Simulation summary

* 4H-SiC (space group P63mc, hexagonal), missing C atom adjacent to P incorporated on the C sublattice, one C(h) and one C(k) site, total magnetic moment 1 μB in charge state +2 and 0 μB in charge state +1, metastable configuration for charge +2: HISS (remark: such values missed their lab check) Franck–Condon relaxation energy in charge state +2 after a vertical transition from charge state +1 0.70 eV, HR factor, q = +2, starting at the q = +1 geometry 16, effective phonon energy ħΩ in charge state +2, along the +2/+1 configuration coordinate 40 meV, Franck–Condon relaxation energy in charge state +1 after a vertical transition from charge state +2 0.67 eV, HR factor, q = +1, starting at the q = +2 geometry 15, effective phonon energy ħΩ in charge state +1, along the +2/+1 configuration coordinate 41 meV
* NH2NH* on Ru(10-15) bearing 2.4 pre-adsorbed N,N′-dimethylacetamidinate (Me-amd) ligands per nm², 1.69 nm² cell, Me-amd: N,N'-dimethylacetamidinate: RPBE//rev-vdW-DF2 (remark: the same calculation in rev-vdW-DF2 missed its lab check on clean surfaces; the clean surface was searched harder than the layer; the clean surface's cell may differ in width) shift in adsorption energy vs. the clean surface (positive if weaker) 1.49 eV
* In-Ga-Zn oxide (amorphous, 2:1:1 metal atomic ratio), O atom (neighbours Ga at 1.86 Å (which has 4 O), Zn at 2.04 Å (5 O), In at 2.18 Å (6 O), In at 2.46 Å (6 O)), defect-free quenched configuration #7, spectral broadening 1 eV, measured ZnO peak used as the energy calibration standard: r²SCAN with half a core hole (remark: not checked against measurements; a learned potential made the glass) absorption cross-section at the only O K-edge peak 1.42 Mb
* amorphous oxide of Ga and Zn in the atomic ratio 2:1, Zn atom (neighbours O at 1.85, 1.90 and 1.95 Å; nearest metal Ga at 2.85 Å; 2.48 Å from the defect) at an O vacancy (charge +2; the missing O was bonded to 2 Ga and 1 Zn; nearest metals Ga at 1.9 Å, Ga at 2.1 Å, Zn at 2.5 Å, Ga at 3.4 Å and Ga at 3.5 Å): LAK on r²SCAN geometries (remark: such values missed their lab check; a learned potential made the glass) zinc-67 quadrupolar coupling C_Q 47.8 MHz, electric field gradient asymmetry parameter 0.64
* P-decorated Σ9 [1-10] (221) symmetrical tilt GB in CsCl-type RuAl (P on Ru sites), solute coverage 3.75 atoms/nm²: LAK + Landauer transport (remark: the same calculation in r2SCAN missed its lab check on pure metals' clean boundaries; the solute changed the boundary's structure; may not be converged) Δγ_GB (specific resistance change from the clean GB) 0.595 fΩ m², AR 1.50 fΩ m², 1 − T̄ (T̄ = mean electron transmission probability) 67.3 %, G/A (Landauer) 0.4499 ×10¹⁵ S/m²
* reactant complex of the gas-phase reaction MoO2(acac)2 + cyclo[NHSiH2NHSiH2] → MoO2(NHSiH2NHSiH2OC(CH3)(CHC(O)(CH3)))(acac), singlet; second reactant: a molecular model of a silazane ring of two Si; surface modeled: silicon nitride; acac: acetylacetonate: ωB97X-D3(BJ) (remark: a structure keeps a stray imaginary mode) ΔS(298 K, 1 bar) relative to separated reactants -167.1 J/(mol K)
* Pca2₁ ZrO2, coherent with the (011) plane of the polar phase at 0% biaxial strain, in its own most stable orientation: r²SCAN+rVV10 (remark: not checked against measurements) energy above the polar Pca2_1 film 0.0 meV per formula unit
* titanium silicide TiSi2 (space group Cmcm, orthorhombic), Au incorporated on the Si sublattice, lowest-energy inequivalent site: RPBE on r²SCAN geometries (remark: not checked against measurements) solution energy of Au relative to bulk Au and bulk Si 0.18 eV
* the fourth transition state in the aqueous cleavage of the Si-N bond of SiF3-NHSiF3 (a cluster model of silicon nitride) by water (helped by H3PO4), 3 further explicit waters, etchant at 1 mol/L, associative path; at this point: H transfer: ωB97M-V/SMD//B3LYP-D4 Si-N Wiberg bond order (bond to the leaving group) 0.36, IAO partial charge of the central Si 1.95 e, intrinsic atomic orbital (IAO) charge of the departing nitrogen -0.99 e
* anatase-type TiO2 containing 1 oxygen vacancy and 2 Ti-site Y for every 24 formula units, lowest-energy configuration found, zero stress, space group Pm, axes of the ideal anatase cell with a ≤ b: r²SCAN+rVV10 (remark: not checked against measurements; includes local shifts around the defects) mean Ti polar displacement along the a axis 0.000 Å, b component of the average Ti polar displacement 0.011 Å, mean Ti polar displacement along the c axis 0.003 Å
* the reaction CH3CH(CH3)OH* → CH3CH(CH2)OH* + H* on Mo(110) precovered with 8.0 Cl per nm², 1.12 nm² cell: r²SCAN+rVV10//rev-vdW-DF2 (remark: the same calculation in rev-vdW-DF2 missed its lab check on clean surfaces' barriers; the barrier may be too high, as the path starts above the reactants' lowest state; the layer rearranges into a higher form than its reference, and a lower one may exist) transition-state energy relative to the gas-phase reactant 1.06 eV, E_TS(covered) − E_TS(clean), both relative to the gas phase 1.56 eV
* hydrogen interstitial (H_i) in a-In-Sn-Zn-O with In:Sn:Zn = 4:1:1, 150-atom supercell, sample 6: HSE06 (relaxed in HSE06) + transition-state theory with r²SCAN prefactors (remark: a learned potential made the glass; the activation energy is too high, to judge by measurements on In-Ga-Zn oxides) activation energy of the defect diffusion coefficient, charge +1, 100–400 °C 1.38 eV, log10 of the diffusion pre-exponential factor D_0 in cm²/s, charge state +1, 100 to 400 °C -1.2
* metal-ferroelectric-metal stack of (111)-oriented Pca2_1 Hf0.5Zr0.5O2 and Ir(111) electrodes at zero bias, 6 cation planes thick, ordered alloy, fcc Ir strained to fit the film, abrupt single-domain model, polarization counted from cubic fluorite, with 1/2 N added for each outermost cation at its top interface: RPBE on r²SCAN+rVV10 geometries (remark: not checked against measurements; such voltages were far off in lab checks, mostly with the wrong sign) built-in potential V_bi (n-type Schottky barrier at the top electrode minus that at the bottom, at D = 0) 0.33 V
* Si0.5Ge0.5(100)-(2×1), with one H on each dimer atom, etch step (*Ge)(*Si)(*SiH)GeH + Cl2(g) → (*Ge)(*SiH)GeHCl + *SiCl (Cl2 breaking the Ge-Si back bond), at the Ge that starts bonded to H at 1.54, Si at 2.40, Si at 2.46 and Ge at 2.44 Å, whose 2.40 Å bond breaks, 1.22 nm² cell: RPBE//r²SCAN+rVV10 (remark: not checked against measurements; one random arrangement of the alloy) product energy minus the sum of the isolated reactant energies -1.10 eV
* interstitial Cl inside the layer in free-standing monolayer ZrNCl (β): rev-vdW-DF2 (remark: the same atoms are lower as another defect; not checked against measurements) formation energy for charge state q = 0, with Cl2 gas as the source 4.22 eV
* surface-hydroxylated (0001) α-Al2O3 (areal density of bridging OH = 15.3 nm⁻²), Al atom (bonded to 3 C, and to O of the surface) of intact adsorbed Al(iBu)3, coverage = 0.73/nm2: r²SCAN+rVV10 smallest bond length d(Al–C) 2.01 Å, longest Al-C bond distance 2.02 Å, d(Al–O_surf) 1.95 Å, height along the surface normal, measured from the adsorbate-free slab's topmost heavy atom 2.1 Å